Computed values

Within WC, simple cubic Sb (initial structure: P21/m) (remark: doubtful: it includes the strain energy of another functional's geometry) is found to have a ΔE (vs. Pm-3m phase) of -12.38 meV atom⁻¹.

Within GGA-PBE, AlC6Ta8Ti in P-6m2 (-1% strain applied along the [11-20] axis) (remark: doubtful: the cells may differ in a second way, such as a distortion that only some of them made, so their differences needn't come from the stated change) is found to have a net magnetization of 0.04 μB/atom.

Within PET-OMat-S (machine-learned potential), ScBi2FeO6 in R3 (+2.25% shear strain between [11-20] and [0001]) (remark: not the ground state) is found to have an energy difference ΔE with respect to the unstrained lattice of 0.948 meV atom⁻¹ and a shearing stress (τ) of 1.003 GPa.

Within GGA-PBEsol, C2VWZr in R3m (+1.2% biaxial strain parallel to (0001)) is found to have a cell length a of 3.129 angstrom, a unit-cell parameter c of 21.55 angstrom, a volumetric mass density of 9.542 g/cc, a mean nearest-neighbor separation of 2.132 angstrom, a shortest Zr nearest-neighbour distance of 2.226 angstrom and a longest Zr–X distance (X = first-shell neighbor) of 2.226 angstrom.